Calculated properties

amorphous SiO2 with an OH coverage of 4.1 nm⁻², etch step (*O)2Si(OH)2 + HF(g) + H2O(g) → (*O)2SiF(OH) + H2O(g) + H2O(g) (HF replacing OH, with H2O as the proton's relay), Si site with initial Si–O bond lengths of 1.60, 1.63, 1.64 and 1.64 Å, cell area 1.45 nm² / rev-vdW-DF2//r2SCAN+rVV10 (remark: r2SCAN+rVV10 missed its lab check on barriers; one patch of a glass that a learned potential made; one site of one small amorphous model; the surface is metastable, as it has a lower form) / E_TS − E_products(ads) 0.30 eV